{"formula": "ordered NiGe0.5Si0.5(100)", "sg": "P2_1", "case": "13.6 Å thin film", "xc": "LDA", "specific surface energy [J/m^2]": 0.79}
{"formula": "TiTaSi4(010)", "sg": "Amm2", "case": "5.3 Å thin film", "xc": "AM05", "remark": "doubtful: it includes the strain energy of another functional's geometry", "specific surface energy [J/m^2]": 2.24}
{"formula": "YNi2B2C (yttrium nickel borocarbide)", "sg": "I4/mmm", "case": "(100) face, 3.5 Å thin film", "xc": "PBE+rVV10L", "remark": "doubtful: it includes the strain energy of another functional's geometry", "specific surface energy [J/m^2]": 2.32}
{"formula": "InGa2Sb3(010)", "sg": "Imm2", "case": "13.5 Å thin film", "xc": "PBE", "specific surface energy [J/m^2]": 0.42}
{"formula": "LaAl2Pb2(10-11)", "sg": "P-3m1", "case": "3.6 Å thin film", "xc": "PBE", "specific surface energy [J/m^2]": 0.57}
{"formula": "orthorhombic barium cerate(001)", "sg": "Pnma", "case": "12.4 Å thin film", "xc": "r²SCAN+D4", "remark": "doubtful: it includes the strain energy of another functional's geometry", "specific surface energy [J/m^2]": 1.03}
{"formula": "AuAg3", "sg": "Pmmn", "case": "(001) surface, 5.0 Å film", "xc": "PBEsol", "specific surface energy [J/m^2]": 1.01}
{"formula": "Sr3As4(010)", "sg": "Fdd2", "case": "4.4 Å thin film", "xc": "PBE+D3(BJ)", "remark": "doubtful: it includes the strain energy of another functional's geometry", "specific surface energy [J/m^2]": 0.69}
{"formula": "CoAl (cobalt aluminide)", "sg": "R-3m", "case": "(11-20) face, 8.0 Å thin film", "xc": "PBEsol", "specific surface energy [J/m^2]": 2.08}
{"formula": "SrPbCuO3(100)", "sg": "Imm2", "case": "3.5 Å thin film", "xc": "MACE-MPA-0 (machine-learned potential)", "specific surface energy [J/m^2]": 0.35}
{"formula": "tetragonal hafnia(100)", "case": "3.6 Å thin film", "xc": "r²SCAN", "remark": "doubtful: it includes the strain energy of another functional's geometry", "specific surface energy [J/m^2]": 1.14}
{"formula": "cotunnite-type calcium hydride(100)", "sg": "Pnma", "case": "8.9 Å thin film", "xc": "PET-OMat-S+D3(BJ) (machine-learned potential)", "specific surface energy [J/m^2]": 0.79}
{"formula": "rutile titanium dioxide(110)", "case": "16.1 Å thin film", "lab value": "TiO2 (rutile, P42/mnm): mean surface energy = 2.2 J/m² (anhydrous surface)", "xc": "PET-MAD-S 1.6+D3(BJ) (machine-learned potential)", "specific surface energy [J/m^2]": 1.05}
{"formula": "δ-Ni2Al3(0001)", "case": "14.8 Å thin film", "xc": "MACE-MPA-0 (machine-learned potential)", "specific surface energy [J/m^2]": 1.75}
{"formula": "ZrSnS4(110)", "sg": "Imma", "case": "10.2 Å thin film", "xc": "PBEsol", "remark": "doubtful: it includes the strain energy of another functional's geometry", "specific surface energy [J/m^2]": 0.45}
{"formula": "YScAlN3(11-20)", "sg": "P3m1", "case": "9.5 Å thin film", "xc": "PBEsol", "remark": "doubtful: it includes the strain energy of another functional's geometry", "specific surface energy [J/m^2]": 2.16}
{"formula": "GaAlO3(0001)", "sg": "R-3", "case": "13.4 Å thin film", "xc": "MACE-MPA-0 (machine-learned potential)", "specific surface energy [J/m^2]": 1.01}
{"formula": "CuPt-ordered In0.5Ga0.5Sb(11-20)", "case": "4.5 Å thin film", "xc": "PBE", "remark": "doubtful: it includes the strain energy of another functional's geometry", "specific surface energy [J/m^2]": 0.32}
{"formula": "SnS2", "sg": "I-42d", "case": "(110) surface, 9.5 Å film", "xc": "PBE", "remark": "doubtful: it includes the strain energy of another functional's geometry", "specific surface energy [J/m^2]": 0.54}
{"formula": "AuAgZn2(110)", "sg": "Fm-3m", "case": "4.4 Å thin film", "xc": "r²SCAN+rVV10", "remark": "doubtful: it includes the strain energy of another functional's geometry", "specific surface energy [J/m^2]": 1.10}
{"formula": "ordered Hf0.5Ti1.5N(010)", "sg": "Amm2", "case": "7.0 Å thin film", "xc": "PBEsol", "specific surface energy [J/m^2]": 2.42}
{"formula": "β-TaNO(001)", "sg": "P2_1/c", "case": "5.1 Å thin film", "xc": "SevenNet-0+D3(BJ) (machine-learned potential)", "specific surface energy [J/m^2]": 1.71}
{"formula": "SiO2", "sg": "Pna21", "case": "(010) surface, 14.1 Å film", "lab value": "SiO2 (amorphous): mean surface energy = 0.26 J/m² (296 K, total surface energy, anhydrous, heat of solution)", "xc": "PBEsol", "specific surface energy [J/m^2]": 2.02}
{"formula": "PtAu", "sg": "R-3m", "case": "(10-10) surface, 4.1 Å film", "xc": "PBE", "remark": "doubtful: it includes the strain energy of another functional's geometry", "specific surface energy [J/m^2]": 1.23}